Calculated properties

HfGeO4 (P4/nbm), (100) surface, 7.6 Å film; DFT (PBEsol); surface formation energy 1.08 J/m^2